Calculated properties

Task: estimate the TASK on r²SCAN geometries result for InGaZnO4 (R3m) with Sb on 11.1% of the Ga sites (1.4×10²¹ cm⁻³) (crystal with Ga and Zn in separate layers, periodic array of neutral dopants, at the undoped r2SCAN lattice, site symmetry m, no spin-orbit coupling) (remark: not checked against measurements; another form is close in energy, and other methods may prefer it).
Answer: theoretical VBM-referenced mean energy of the in-gap impurity band (IB) 1.89 eV, theoretical in-gap impurity band minimum (energy above the VBM) 1.51 eV, theoretical upper edge of the in-gap impurity band relative to the VBM 1.99 eV, occupancy of the in-gap impurity band 100 %, Sb contribution to the impurity band in the band gap 32 % and weight of the in-gap impurity band on the neighbors of Sb 49 %

Q: What does ωB97X-D3(BJ) give for the reactant adduct in the vapor-phase protolysis step TiHF3 + H2 → TiH2F2 + HF (singlet state)?
A: The ΔS(298 K, 1 bar) relative to separated reactants is -74.3 J/(mol K) and the net charge of the first reactant fragment from Hirshfeld population analysis is -0.05 e.